Calculated properties

an estimate of Ce³⁺'s light (r2SCAN+U ΔSCF and a learned potential's force constants, scaled to measurement) gives Ca2AlO3Br (P4/nmm) an estimated energy of Ce³⁺'s 5d-4f emission of 3.23 eV.
r2SCAN+rVV10 gives Y4ThN5 (310) (No. 87) a surface energy of 1.34 J/m².